Simulation summary

crystal & symmetry & functional & DOS within ~0.2 eV of EF [states/eV per atom] & average band velocity magnitude at EF [10⁵ m/s] \\
\hline
Al3Co & P4/mmm & RPBE & 0.464 & 5.696 \\